Calculated properties

B2GP-PLYP-D3(BJ)//ωB97X-D3(BJ) gives the dissociative attachment process e + ZrOCl → Cl⁻ + ZrO in the gas phase (remark: not checked against measurements; a ground state's spin is unsure) a thermochemical threshold energy at 0 K of 1.34 eV.

B2GP-PLYP-D3(BJ)//ωB97X-D3(BJ) gives the gas-phase ion-pair formation e⁻ + Zr(NEt2) → Zr⁻ + NEt2⁺ (rearranged) + e⁻ (remark: not checked against measurements; a ground state's spin is unsure; an atom's spin-orbit lowering may be too small) a thermochemical threshold energy at 0 K of 8.38 eV.

DD-PBE0 on HSE06 geometries gives an interstitial hydrogen atom complexed with magnesium at the silicon position (Hᵢ–Mg_Si) in 4H-silicon carbide (4H polytype, charge +1, spin 1, on the quasi-cubic site of Si, about Cs symmetry, nucleus: Si with 4 C at 1.87 to 1.89 Å, 1.87 Å from the atom with the most spin, mean of 2 alike) (remark: the isotropic part lacks core polarization) an isotropic ²⁹Si hyperfine coupling a of 10.1 MHz and an axial ²⁹Si hyperfine coupling b (A∥ = a + 2b) of -0.77 MHz.

PBE0-D3(BJ)//ωB97X-D3(BJ) predicts that the gas-phase dissociative electron attachment e⁻ + CH3C≡CH → CH3CC + H⁻ (parent molecule: propyne) (remark: not checked against measurements) has a thermochemical threshold energy at 0 K of 5.05 eV.

LAK on r²SCAN geometries predicts that a Zn atom (bonded to 4 O at 1.89 to 2.16 Å) in a-In–Ga–Zn–O with cation ratio In:Ga:Zn = 2:2:1 (quenched structure 6, no defects) (remark: such values missed their lab check; a learned potential made the glass) has a quadrupole coupling C_Q of ⁶⁷Zn of 29.7 MHz.

r²SCAN + a Boltzmann size-effect model gives Mg2Cu (space group Fddd) ((011) top surface, current along [100], single crystal with fully diffuse surfaces, with a the shortest axis and c the longest) (remark: not checked against measurements; its bulk resistivity comes from a calculation that missed its lab check) a thin-film resistivity at 295 K (5 nm thick) of 13.7 μΩ cm, a thin-film resistivity at 295 K (10 nm thick) of 9.82 μΩ cm and a thin-film resistivity at 295 K (20 nm thick) of 7.62 μΩ cm.

r²SCAN ΔSCF on r²SCAN+rVV10 geometries gives an N atom (in C3H10NOSi; bonded to 2 C and Si; accepting an H bond from O) of the adsorbed product of the step O-SiMe2(NMe2)* + H2O → O-SiMe(NMe2)(OH)* + CH4 (earlier: SiMe2(NMe2)2 binds at O-H and loses NMe2 as HNMe2) on α-cristobalite SiO2(101) with 4.9 single silanols per nm² (coverage 0.61 per nm²) (remark: not checked against measurements; the product may have lower forms) a core-level N 1s binding-energy shift (relative to N bonded to 2 C and Si in gaseous SiMe2(NMe2)2) of 0.60 eV, an initial-state part of the N 1s shift (relative to N bonded to 2 C and Si in gaseous SiMe2(NMe2)2) of 1.20 eV and a final-state (screening) part of the N 1s shift (relative to N bonded to 2 C and Si in gaseous SiMe2(NMe2)2) of -0.60 eV.

r²SCAN+rVV10 gives adsorbed Pt cluster of size n = 6 on an isolated MoS₂ monolayer with a 1/16 fraction of S vacancies in its top S plane (energetically preferred flat adsorption geometry) (remark: the flat form isn't level) a shortest Pt-Pt distance within the cluster of 2.51 Å, a shortest distance to a surface S atom of 2.22 Å, a net Bader charge on the cluster of -0.32 e, a net Hirshfeld spin moment on the cluster of 1.8 μB and an adhesion energy against the free cluster frozen in this shape (positive if bound) of 8.38 eV.